Simulation summary

With BEEF-vdW, we obtain for Ga3B2As4Sb (space group Cm) (remark: doubtful) an average electron effective mass of 0.22 mₑ.
Calculations on CH3BrClF (space group Pnma) with LDA yield a directionally averaged hole effective mass (harmonic mean) of 1.665 mₑ.
Calculations on Sc2AlN3 (space group Cmc2_1) with PBEsol (remark: doubtful) yield a static dielectric constant κ of 21.3.
Calculations on rutile-type RuO2 with vdW-DF (remark: doubtful: it includes the strain energy of another functional's geometry) yield an E_f of -1.18 eV per atom. When it is measured, the formation enthalpy is -305 kJ/mol.
Calculations on ZrTi2C3 (space group Immm) with MS2 yield a density of states N(E) averaged over approximately EF ± 0.2 eV of 0.138 states/eV per atom.
With HSE06, we obtain for Ag2ZnGeS2Se2 (space group Fmm2) a calculated direct band gap of 1.063 eV.
Calculations on WAs2 (space group I4/mcm) with SCAN yield a density of states N(E) averaged over approximately EF ± 0.2 eV of 0.510 states/eV per atom.
Calculations on CsBiSSe (space group R3m) (+1.6% equibiaxial strain in (0001), other strain components zero) with PBEsol yield an average electron effective mass of 0.19 mₑ.
Calculations on Cu8Co (space group I4/mmm) with PET-OMat-S (machine-learned potential) yield a min. optical phonon freq. at Γ (imag. as negative) of -56.90 cm-1.
Calculations on zinc-blende CdS (space group F-43m) with PBEsol (remark: doubtful) yield a mean electronic dielectric constant ε∞ of 6.479 and a long-wavelength index of refraction (isotropic average) of 2.546. Measurements on CdS (F-43m) find an electronic permittivity of 5.27 (zincblende) and a refractive index of 2.5 (hawleyite, at 589 nm).
Calculations on K2TlInSb2 (space group Cm) with mBEEF yield an E_f of -0.40 eV per atom.
Calculations on C6H2F4O2 (space group P2_1/c) (under an applied pressure of 1 GPa) with r2SCAN+D3(BJ) yield an atomic volume of 9.8 Å^3/atom.
With r²SCAN, we obtain for Pb3Hg2ZnTe6 (space group Cm) an E_f of -0.31 eV per atom.
With LDA (VWN), we obtain for Ta2Co2Ag (space group P4/mbm) a calculated E_gap of 0.00 eV.
Calculations on ZrMnGe (space group I4/mmm) (under uniaxial strain of +2.25% in the [001] direction) with PBEsol+DMFT yield a highest long-lived on-site d-electron moment in the paramagnetic (PM) phase of 2.201 Bohr magnetons and a maximum short-time (τ = 0) d-shell moment of 2.805 Bohr magnetons.
With rev-vdW-DF2, we obtain for TiPtSe4 (space group P2/m) (under an applied pressure of 1.5 GPa) a calculated E_gap of 0.00 eV.